r2SCAN meta-GGA gives CrFeAl [I4mm] (remark: The state that began with all its spins parallel has moments of quite other sizes, and lies 131 meV per spin above this order in r2SCAN, which is far less than in the model. So its spins don't follow the model, and none of these values can be relied on) a Curie Weiss temperature of -2340 K.
r2SCAN with HSE06 band edges gives V on Bi's site in AgBiF4 [P4/mmm] (in the growth that favours it most) (remark: further charges may be stable) a formation energy with Fermi level at valence band top (charge +2) of -1.94 eV, a formation energy with Fermi level at valence band top (charge +1) of -0.78 eV and a formation energy with Fermi level at valence band top (charge 0) of 1.44 eV.
r2SCAN meta-GGA gives 193Ir Mössbauer spectroscopy of Mo2IrPd [Pmm2, #25] a quadrupole splitting (Ir) of 0.62 mm/s, a field gradient Vzz (Ir) of 3.96 ×10²¹ V/m² and a field gradient's asymmetry (Ir) of 0.26.
r2SCAN meta-GGA predicts that Ag3Hf2F14 [P-1, #2] has a mean Bader charge (Ag) of 1.34 e, a mean Bader charge (Hf) of 2.93 e and a mean Bader charge (F) of -0.71 e.
r2SCAN meta-GGA gives Mn3C [Cmcm] a Curie Weiss temperature of -173 K.
HSE06 hybrid DFT predicts that an arsenic-on-silicon antisite in chalcopyrite cadmium silicon arsenide has a transition level above valence band (+1/0) of 1.11 eV, a transition level below conduction band (+1/0) of 0.32 eV, a transition level above valence band (0/-1) of 1.27 eV and a transition level below conduction band (0/-1) of 0.16 eV.
r2SCAN + SOC predicts that CaMnC [P4/nmm, #129] has an orbital moments (spins along c, Mn) of 0.022 μB and an orbital moments (spins along a, Mn) of 0.011 μB.
r2SCAN with HSE06's shift predicts that a-Ge0.22Sb0.43Te0.35 (remark: a learned potential made the glass; this method failed a lab check: Tauc gap, between like materials) has a calculated Tauc gap of 0.288 eV.
r2SCAN meta-GGA gives Y2PdAu [P4/mmm, #123] a quadrupole coupling size (Pd) of 1.97 MHz and a highest NQR line (Pd) of 0.590 MHz.
r2SCAN with HSE06 band edges predicts that a gallium-on-sulfur antisite in silver gallium sulfide [Pna21, #33] (4a site at (0.1, 0.14, 0.61)) (remark: further charges may be stable) has a transition level above valence band (+3/+1) of 0.56 eV.
HSE06 + SOC gives Sr5Sn3 [I4/mcm, #140] a undoped Seebeck coefficient with scattering by density of states (300 K) of -31 μV/K.
r2SCAN meta-GGA predicts that VCr2Ga [P42/mmc] has a plasma frequency of 2.58 eV, a rms Fermi velocity of 2.91 ×10⁵ m/s, a resistivity times mean free path of 22.5 ×10⁻¹⁶ Ω m², a lowest plasma frequency of 2.51 eV, a highest plasma frequency of 2.61 eV and a resistivity times mean free path along best axis of 20.9 ×10⁻¹⁶ Ω m².